* ordered InP0.25Sb0.75 in #160, -2.25% uniaxial deformation along [0001]: LDA N(E) within ~0.2 eV of E_F 0.061 states/eV per atom
* Sc4GaC2Pb in #187: PET-OMAD-S (machine-learned potential) cell volume per atom 18 Å^3/atom
* Mn2GeAl in #123: PBEsol frequency of the lowest Γ-point optical mode (negative values denote imaginary frequencies) 166.6 1/cm
* Ti4NbMoNi2 in P4/mmm: HSE06 bulk modulus B_0 162 GPa
* Mg3ScTe4 in Cmmm, on the lattice of Mg3YTe4: HSE06 N(E) within ~0.2 eV of E_F 0.334 states/eV per atom
* LaAu in P63/mmc: HSE06 N(E) within ~0.2 eV of E_F 0.814 states/eV per atom, mean Fermi speed 3.368 10⁵ m/s
* rubidium potassium magnesium phosphide Rb2K2MgP2 in #166: PET-OMat-S (machine-learned potential) cell volume per atom 40 Å^3/atom
* magnesium ruthenium hydride Mg2RuH6 in #225, +2% uniaxial deformation along [111]: B1WC calculated bandgap energy 4.4 eV
* C6Cl4F8N2O6 in #2: r²SCAN+D3(BJ) formation energy from the elements -0.8 eV atom⁻¹
* barium iridium aluminum oxide BaIrAlO6 in #162: SevenNet-l3i5 (machine-learned potential) bulk modulus B_0 74 GPa
* tantalum palladium silicide TaPd5Si in #123: HSE06 formation energy from the elements -0.7 eV atom⁻¹
* HfTi3Bi2P2 in P3m1: PET-MAD-S 1.6 (machine-learned potential) C44 93.56 GPa, Poisson's ratio (Hill) 0.246, polycrystalline longitudinal sound velocity 4.781 km s⁻¹, transverse sound velocity v_t of the polycrystalline aggregate 2.776 km s⁻¹, elastic Debye temperature θ_D 341.9 K
* beta-BiFeO3: r2SCAN (remark: not the ground state) unit cell dimension a 5.681 Å, b lattice parameter 7.816 Å, c-axis length 5.444 Å, mass per unit volume 8.595 g/cm³, mean NN distance 2.087 Å, distance from iron to the closest atom in its first coordination shell 2.035 Å [experimental value: BiFeO3 (phase not stated): density 8.38 g/cm³ (ceramic, X-ray density, nominal composition, minor impurity phases present, X-ray diffraction)]
* lanthanum tantalum phosphide LaTaP2 in #166: PET-MAD-S 1.6 (machine-learned potential) bulk modulus B_0 116 GPa
* α-quartz SiO2 in #154, +1.2% [11-20]/[0001] shear strain: r2SCAN optical transition energy (median) 14.30 eV, elastic strain energy 0.353 meV atom⁻¹, tangential stress 0.718 GPa
* Mn-Ni compound MnNi10 in #12, +1.2% uniaxial deformation along [010]: r2SCAN N(E) within ~0.4 eV of E_F 0.974 states/eV per atom, spin polarization near the Fermi level -67.36 %, largest local spin magnetic moment μ_spin 3.518 μ_B
* Sc5RuAg4 in P4/mmm: WC N(E) within ~0.2 eV of E_F 0.819 states/eV per atom
* YBrClI in #2, -1% uniaxial deformation along [010]: MACE-MPA-0+D3(BJ) (machine-learned potential) elastic strain energy 0.479 meV atom⁻¹, uniaxial stress (tension positive) -0.495 GPa
* C6H10Cl4N4Pt in #2, external pressure of 1.5 GPa: r²SCAN+rVV10 electron effective mass m* 2.64 m_e
* ordered InP0.5Sb0.5 in #115, external pressure of 1.5 GPa: r2SCAN cell volume per atom 24 Å^3/atom
* δ-VPO5: PBEsol+U electron effective mass m* 2.89 m_e
* ordered Cu5Al0.5In0.5 in #189, biaxial ε_∥ = +2%, (0001) plane: PET-OMat-S (machine-learned potential) elastic strain energy 6.992 meV atom⁻¹, half-trace of the in-plane stress tensor (compression negative) 4.191 GPa
* ordered TaSnS3.5Se0.5 in #156, external pressure of 1 GPa: r²SCAN+D3(BJ) ΔV/V -2.749 %
* Ca2MnSbO6 in C2/m, +1.2% shear strain between [001] and [010]: r²SCANh (remark: not the ground state) calculated bandgap energy 2.0 eV